## H_i near the a-HfO$_{2}$/a-InGaZn$_{4}$O$_{7}$ interface, distance to interface 1 = 3.4 Å, in a-InGaZn$_{4}$O$_{7}$, CN(O) = 1 at q = +1, CN(Zn) = 2 at q = -1
DFT-HSE06 results
remark: one site in one model
net spin moment (charge state +1): 0.00 μB
length of the H atom's shortest bond, to O (charge state +1): 0.977 Å
intrinsic atomic orbital (IAO) charge of the H atom (charge state +1): 0.35 e